We ran r2SCAN on 57Fe Mössbauer spectroscopy of monoclinic As1 Fe1 Se1 in P2<sub>1</sub>, #4 and found that its mean IS (rel. to alpha-iron) is 0.29 mm/s.
When hexagonal Fe3 Ir1 Ti2 in P6<sub>3</sub>/mmc, #194 is calculated with r2SCAN, the position of the reflectivity dip is 390 nm and the dip reflectance is 50 %.
We ran r2SCAN on Hf2MnCo3 in P63/mmc and found that its magnetisation μ<sub>0M</sub> is 0.69 T and its spin polarization of the density of states at the Fermi level is -18 %.
When triclinic C<sub>26</sub>H<sub>36</sub>Cd<sub>2</sub>N<sub>2</sub>Se<sub>6</sub> in P-1, #2 is calculated with r2SCAN+rVV10 shifted to the HSE06 gap, the lowest photon energy with direct absorption coefficient α<sub>dir</sub> ≥ 1 μm⁻¹ is 3.49 eV, the calculated absorption threshold measured from the band-gap energy is 0.09 eV, the lowest photon energy with direct absorption coefficient α<sub>dir</sub> ≥ 10 μm⁻¹ is 3.78 eV, the optical absorption coefficient for vertical transitions at a wavelength of 589 nm is 0.00 per μm and the theoretical maximum power conversion efficiency of a 0.5 μm thick solar cell from direct absorption is 1.3 %.
When monoclinic P5 Se1 Y6 in C2/m, #12 is calculated with r2SCAN (remark: metallic, and in good metals electrons carry most of the heat), the B/G ratio is 1.40, the longitudinal acoustic velocity is 6.18 km s⁻¹, the transverse speed of sound is 3.73 km s⁻¹, the v<sub>m</sub> is 4.13 km s⁻¹, the T<sub>Debye</sub> is 432 K and the minimum phonon thermal conductivity is 0.94 W/(m·K).
When cubic Co2 Pd1 Se4 in Fd-3m, #227 is calculated with r2SCAN, the ε′(633 nm) is 5.6 and the absorptive part ε<sub>2</sub> of the complex permittivity for 633 nm light is 18.
We ran r2SCAN on hexagonal C2 Ge1 In1 Ti4 in P-6m2, #187 and found that its shear modulus is 111 GPa, its Young's modulus is 267 GPa, its lateral contraction ratio ν is 0.20, its density is 5.91 g/cm3, its bulk modulus is 150 GPa and its universal elastic anisotropy (A<sub>U</sub>) is 0.00.
We ran r2SCAN on orthorhombic Au3 In1 in Pmmn, #59 and found that its main component V<sub>zz</sub> of the EFG tensor at In is -3.99 ×10²¹ V/m², its asymmetry parameter η of the In EFG tensor is 0.25, its unsigned quadrupole coupling constant (QCC) of In is 74.4 MHz and its highest ν<sub>NQR</sub>(In) is 12.3 MHz.
We ran r2SCAN on stetindite (CeSiO<sub>4</sub>) and found that its main component V<sub>zz</sub> of the EFG tensor at Ce is -1.36 ×10²¹ V/m², its asymmetry parameter η of the Ce EFG tensor is 0.00, its main component V<sub>zz</sub> of the EFG tensor at Si is -1.96 ×10²¹ V/m², its asymmetry parameter η of the Si EFG tensor is 0.00, its main component V<sub>zz</sub> of the EFG tensor at O is 4.10 ×10²¹ V/m² and its asymmetry parameter η of the O EFG tensor is 0.54.
When monoclinic O6 P2 Sn1 in P2<sub>1</sub>/c, #14 is calculated with r2SCAN+rVV10, the E<sub>hull</sub> is 21 meV/atom, the cohesive energy (E<sub>coh</sub>) is 5.23 eV atom⁻¹, the density is 3.55 g/cm3 and the spin-orbit-corrected formation energy per atom is -2.149 eV atom⁻¹. Experimentally, O6 P2 Sn1 (amorphous) has a density of 3.38 g/cm³ (296 K).
We ran HSE06 on monoclinic Ba3 O6 Ru1 in C2/m, #12 and found that its calculated band-gap energy is 1.2 eV.
We ran r2SCAN on hexagonal Ir6 Nb1 W1 in P-6m2, #187 and found that its imaginary part of the interband dielectric function at 0.5 eV is 37, its imaginary part of the interband dielectric function at 0.75 eV is 27, its imaginary part of the interband dielectric function at 1 eV is 31, its imaginary part of the interband dielectric function at 1.25 eV is 25, its imaginary part of the interband dielectric function at 1.5 eV is 27 and its imaginary part of the interband dielectric function at 2 eV is 31.
We ran r2SCAN+rVV10 on monoclinic Br3 O1 Sc2 in C2/m, #12 and found that its number of interstitial electrons per formula unit is 0.05.
When Tl2PbP2O7 in R32 is calculated with r2SCAN, the volume per atom is 17 A^3/atom.
We ran r2SCAN+rVV10 on monoclinic C<sub>4</sub>H<sub>6</sub>NO<sub>5</sub>Rh in P2<sub>1</sub>/c, #14 and found that its mean Bader atomic volume of nitrogen is 13.5 Å3, its mean Bader atomic volume of hydrogen is 6.2 Å3, its mean Bader atomic volume of rhodium is 12.8 Å3, its mean Bader atomic volume of carbon is 7.7 Å3 and its mean Bader atomic volume of oxygen is 15.2 Å3.
We ran r2SCAN+rVV10 on orthorhombic Br8 Na3 Os1 in C222, #21 and found that its Os 5d partial density of states at the Fermi level per eV per Os atom is 1.34 and its Br 4p partial density of states at the Fermi level per eV per Br atom is 0.43.
We ran HSE06 on trigonal Hg1 I6 Mg1 U1 in P312, #149 and found that its calculated band-gap energy is 1.4 eV.
When VMo5Si2 in P-4m2 is calculated with r2SCAN, the shear modulus is 143 GPa, the Young's modulus is 362 GPa, the lateral contraction ratio ν is 0.27, the density is 8.54 g/cm3, the bulk modulus is 257 GPa and the universal elastic anisotropy (A<sub>U</sub>) is 0.13.
We ran r2SCAN on tetragonal N1 Pt1 Ta2 V1 in P4/mmm, #123 and found that its ε′(633 nm) is 6.8 and its absorptive part ε<sub>2</sub> of the complex permittivity for 633 nm light is 22.
When tetragonal Co1 Ni1 Pt4 in P4/mmm, #123 is calculated with r2SCAN, the N(E<sub>F</sub>) is 0.80 per eV per atom.
We ran r2SCAN on YNiIrSi2 in I-4m2 and found that its volume per atom is 16 A^3/atom.
When monoclinic Ge1 Pt6 Y2 in C2/m, #12 is calculated with r2SCAN, the calculated E<sub>gap</sub> with SO coupling is 0.00 eV.
When YNiAs in P-6m2 is calculated with r2SCAN, the spectral reflectance R(λ) at 450 nm is 25 %, the spectral reflectance R(λ) at 550 nm is 40 %, the spectral reflectance R(λ) at 633 nm is 53 % and the spectral reflectance R(λ) at 650 nm is 54 %.
When monoclinic Bi6 O16 S2 Zn1 in C2, #5 is calculated with r2SCAN shifted to the HSE06 gap with spin–orbit coupling, the RI at 589 nm (vibration direction 6° from a) is 2.09, the index of refraction along b at a wavelength of 589 nm is 2.18 and the index of refraction at 589 nm almost perpendicular to the ab-plane is 2.24.